Simulation summary

According to r2SCAN+rVV10 with HSE06 band edges, a chlorine substitutional on oxygen (ClO) in monoclinic C₄H₄CaO₆ (space group C2/c) (crystallographic site 8f, atomic coordinates (0.1, 0.46, 0.8)) has a PL FWHM (300 K, hole capture, initial charge 0) of 1.02 eV.

According to r2SCAN with HSE06 band edges, Cl on O's site in LiScO2 (space group I41/amd) (remark: further charges may be stable) has a PL FWHM (300 K, hole capture, initial charge 0) of 0.64 eV.

According to r2SCAN+rVV10 with HSE06 band edges, an antimony-on-selenium antisite (SbSe) in orthorhombic Sb₂Se₃ (4c (0.37, 0.25, 0.55)) has an emission FWHM at 300 K for electron capture in charge state 0 of 0.31 eV.

According to HSE06 hybrid DFT, a manganese substitutional on scandium (MnSc) in cubic YSc₃O₆ (space group Ia3̄) has an emission FWHM at 300 K for electron capture in charge state 0 of 0.84 eV.

According to r2SCAN with HSE06 band edges, Sr vacancy in SrCa2O3 (space group P-3m1) has an emission FWHM at 300 K for electron capture in charge state -1 of 0.58 eV.

According to r2SCAN with HSE06 band edges, a silicon substitutional on gallium (SiGa) in tetragonal Sr₂GaNbO₆ (space group I4/m) (remark: further charges may be stable) has a PL FWHM (300 K, hole capture, initial charge 0) of 0.64 eV.

At the r2SCAN with HSE06 band edges level, a nitrogen substitutional on sulfur (NS) in kesterite Ag₂ZnGeS₄ shows an emission FWHM at 300 K for electron capture in charge state 0 of 0.25 eV.

At the r2SCAN with HSE06 band edges level, a carbon substitutional on nitrogen (CN) in monoclinic Li₄Ca₂MgSi₂N₆ (space group C2/m) (atomic position 4i: 0.38, 0, 0.69) shows an emission FWHM at 300 K for electron capture in charge state 0 of 0.60 eV.